Computed values

DFT (r2SCAN) gives ScTiRu2 (P4/mmm) a bulk modulus of 187 GPa.